DFT results

- amorphous SiO2 at a free-OH density of 1.4 nm⁻², top Si atom (originally bonded to 4 O) carrying 4 acac (the surface has 4 H on its O atoms), surface unit cell of 1.45 nm²: r2SCAN+rVV10 (remark: a state may be metastable; another bridge of the slab opens too; crowded by its periodic images; one patch of a glass that a learned potential made; the site is in a strained three-membered ring; the surface is metastable, as it has a lower form) Bader partial charge on the silicon atom 3.37 e, total ligand charge from Bader analysis -3.29 e, Δz(Si), outward positive 3.97 angstrom, number of surface bonds retained by the Si atom 0.0